DFT results

r2SCAN+rVV10 run on C22H10F6 [P21/c] finished: C–H nearest-neighbor distance = 1.08 angstrom, C–F nearest-neighbor distance = 1.33 angstrom, NN C–C separation = 1.36 angstrom
r2SCAN shifted to the HSE06 gap run on Na₂Pd₃S₄ [Fddd] finished: index of refraction along a at a wavelength of 589 nm = 3.38, refractive index at 589 nm for light polarized along b = 3.22, refractive index at 589 nm for light polarized along c = 4.31
r2SCAN+rVV10 run on BaNiSb [P2₁3] finished: electric field gradient (EFG) Vzz at barium nuclei = -2.60 ×10²¹ V/m², EFG asymmetry parameter η at the Ba site = 0.00, Ba quadrupolar coupling constant CQ (absolute value) = 14.9 MHz, highest-frequency Ba NQR line = 7.43 MHz, electric field gradient (EFG) Vzz at nickel nuclei = 1.34 ×10²¹ V/m², EFG asymmetry parameter η at the Ni site = 0.00
r2SCAN+rVV10 run on Cs2CoRhS4 [Fddd] finished: S quadrupolar coupling constant CQ (absolute value) = 16.2 MHz, highest-frequency S NQR line = 9.21 MHz
r2SCAN shifted to the HSE06 gap run on NaAmMo₂O₈ [I4̄] finished: refractive index perpendicular to the c axis at 589 nm = 2.09, refractive index at 589 nm for light polarized along c = 2.03
r2SCAN+rVV10 shifted to the HSE06 gap run on TlAlI₄ [P2₁/c] finished: refractive index at 589 nm for light polarized along b = 2.16, refractive index at 589 nm at 27° to the c axis = 2.16, refractive index at 589 nm for light polarized at 20° to a = 2.18
r²SCAN run on Pd12CuAl3 [P4/mmm] finished: average interband contribution to Im(ε) in the 800–2500 nm range = 50
r²SCAN run on GaSb₄F₁₃ [I4̄] finished: average Bader volume of Ga = 24.3 Å3, average Bader volume of Sb = 17.8 Å3, average Bader volume of F = 14.8 Å3